Calculated properties

* vacancy-compensated La-doped Pca2₁ Hf0.5Zr0.5O2, La on 12.5% of cation sites and vacancies on 3.12% of O sites, (001) layer strained biaxially by 0%, random alloy modelled by a single Hf14Zr14La4O62 SQS, no domain walls, long axis as 1 and polarization direction as 3, fluorite taken as the nonpolar reference: DFT-LDA (remark: not checked against measurements; the polar phase is strongly distorted) piezoelectric constant e33 -0.62 C/m², piezoelectric constant e31 0.60 C/m², piezoelectric constant e32 -1.48 C/m², piezoelectric constant e15 0.25 C/m², piezoelectric constant e24 0.86 C/m²
* polar orthorhombic Hf0.5Zr0.5O2 with Ce substituting for 12.5% of the cations, (111) layer strained biaxially by 0%, random alloy modelled by a single Hf14Zr14Ce4O64 SQS, no domain walls, long axis as 1 and polarization direction as 3, fluorite taken as the nonpolar reference: r²SCAN (remark: not checked against measurements) piezoelectric constant e33 -1.39 C/m², piezoelectric constant e31 -1.74 C/m², piezoelectric constant e32 -1.51 C/m², piezoelectric constant e15 -0.23 C/m², piezoelectric constant e24 0.67 C/m²
* wurtzite Al0.75Sc0.25N containing 8.33 at.% yttrium relative to total cations, unstressed single-domain crystal, disorder represented by a single Al32Sc12Y4N48 quasirandom cell: r²SCAN+rVV10 (remark: not checked against measurements) piezoelectric constant e33 2.38 C/m², piezoelectric constant e31 -0.74 C/m², piezoelectric constant e15 -0.31 C/m², piezoelectric constant e31,f of a clamped film -2.11 C/m²
* polar orthorhombic (Pca21) HfO2 with La on 3.12% of the cation sites and Nb on 3.12% of the cation sites, stress-free, one quasi-random Hf30LaNbO64 cell, single domain, axis 1 the long one and 3 along the polarization as counted from fluorite: HSE (remark: not checked against measurements) piezoelectric constant e33 -1.41 C/m², piezoelectric constant e31 -2.23 C/m², piezoelectric constant e32 -1.49 C/m², piezoelectric constant e15 -0.35 C/m², piezoelectric constant e24 0.58 C/m²
* wz-AlN with Hf and compensating vacancies on 12.5% and 4.17% of the cation lattice sites, respectively, unstressed single-domain crystal, disorder represented by a single Al40Hf6N48 quasirandom cell: DFT-LDA (remark: not checked against measurements) piezoelectric constant e33 2.69 C/m², piezoelectric constant e31 -0.64 C/m², piezoelectric constant e15 -0.28 C/m², piezoelectric constant e31,f of a clamped film -1.94 C/m²
* Zn/Hf co-substituted wurtzite GaN with cation-site fractions of 16.7% Zn and 16.7% Hf, unstressed single-domain crystal, disorder represented by a single Ga32Zn8Hf8N48 quasirandom cell: r²SCAN+rVV10 (remark: not checked against measurements) piezoelectric constant e33 1.61 C/m², piezoelectric constant e31 -0.51 C/m², piezoelectric constant e15 -0.28 C/m², piezoelectric constant e31,f of a clamped film -1.20 C/m²
* wurtzite GaN with Gd on 33.3% of the cation sites, (0001) film at -1% biaxial strain, one quasi-random Ga32Gd16N48 cell, single domain: GGA-PBEsol (remark: not checked against measurements) piezoelectric constant e33 1.33 C/m², piezoelectric constant e31 -0.68 C/m², piezoelectric constant e15 -0.44 C/m², piezoelectric constant e31,f of a clamped film -1.38 C/m²
* Zn/Ge co-substituted wurtzite GaN with cation-site fractions of 16.7% Zn and 16.7% Ge, unstressed single-domain crystal, disorder represented by a single Ga32Zn8Ge8N48 quasirandom cell: r²SCAN+rVV10 (remark: not checked against measurements) piezoelectric constant e33 0.72 C/m², piezoelectric constant e31 -0.42 C/m², piezoelectric constant e15 -0.30 C/m², piezoelectric constant e31,f of a clamped film -0.60 C/m²